Simulation summary

MgNaKTe2 (I-4m2, No. 119); GW (G0W0 from r2SCAN); theoretical lowest direct band-gap energy E_dir: 3.396 eV